Calculated properties

AlO4Ta (C2/m), (100) surface, 17.4 Å film by DFT (r2SCAN) => ionization potential 7.9 eV
PtS2Se6Sn3, nanosheet by DFT-PBEsol (remark: doubtful) => ionization potential 5.9 eV
ordered Ga0.4Al0.6P0.8As0.2 (R3m), (11-20) surface, 7.8 Å film by r2SCAN+rVV10 => ionization potential 5.8 eV
MoSeTe (P-3m1), nanosheet, 1 layer by PBE+D3(BJ) (remark: doubtful) => ionization potential 4.7 eV
AlGaO3 (R-3), (0001) surface, 8.8 Å film by DFT-PBE => ionization potential 6.6 eV
ClOV (Pmmn), nanosheet, 2 layers by r2SCAN+rVV10 => ionization potential 5.6 eV
AsGa3P2 (I-4m2), (100) surface, 5.8 Å film by DFT-PBE => ionization potential 5.1 eV
ordered CdSe0.5Te0.5 (P3m1), (11-20) surface, 9.1 Å film by HSEsol => ionization potential 6.2 eV
Pb4Se5Sn (I4/mmm), (100) surface, 8.6 Å film by DFT-PBE => ionization potential 4.5 eV
ordered Sn0.25Si0.75 (P3m1), (11-20) surface, 4.1 Å film, hydrogen-capped by HSE03 => ionization potential 5.8 eV
ordered Hf0.5Zr0.5O2 (P21/m), (010) surface, 3.6 Å film by DFT (LDA) => ionization potential 6.6 eV
pseudobrookite MgO5Ti2, (001) surface, 15.0 Å film by DFT-PBEsol => ionization potential 6.1 eV
Li2O (Fm-3m), (111) surface, 10.7 Å film by HSE06@PBE => ionization potential 5.2 eV
WMoSe4 (Pmmn), sheet, 1 layer by DFT (LDA) => ionization potential 5.5 eV
CdMg3O6Zn2 (P31m), (10-10) surface, 5.0 Å film by DFT-PBEsol => ionization potential 6.0 eV
O2Si (Cc), (010) surface, 4.4 Å film by DFT-PBEsol => ionization potential 8.3 eV [experiment: O2Si (amorphous): ionisation energy 9.4 eV]
Bi3SSbSeTe4, neutral antimony on the bismuth site (next to 1 Se and 5 Te) in a sheet, 20-atom cell by DFT (LDA) (remark: doubtful) => ionization potential 5.3 eV
MgZnO2 (C2/m), (010) surface, 4.5 Å film by DFT-PBEsol => ionization potential 4.5 eV
Al2Si2Sr (P-3m1), (10-11) surface, 6.5 Å film by PBE+D3 => ionization potential 4.3 eV
LiGaS2 (P-3m1), (10-10) surface, 9.2 Å film by HSE06@PBE => ionization potential 6.8 eV
wurtzite ClLi, (11-20) surface, 13.7 Å film by DFT-PBE => ionization potential 7.6 eV
β-Ga2O3, (100) surface, 12.1 Å film by WC => ionization potential 7.1 eV
O4Pb3Sn (Pm), nanosheet, 2 layers by DFT (r2SCAN) (remark: doubtful) => ionization potential 5.2 eV
ordered Hf0.5Ti0.5O2 (P21), (100) surface, 4.9 Å film by DFT-PBE => ionization potential 7.4 eV